Calculated properties

ordered Sb2S1.5Te1.5 (R3m) by LDA -> volume 27.0 Å³/atom